formula  system  method  remark  C_Q(¹⁷O) [MHz]  electric field gradient asymmetry parameter
a-InGaZnO4 (low density, 4.75 g/cc)  O atom (bonded to 3 In at 2.08 to 2.12 Å), defect-free, quenched sample 6  r²SCAN  such values missed their lab check; a learned potential made the glass  3.43  0.74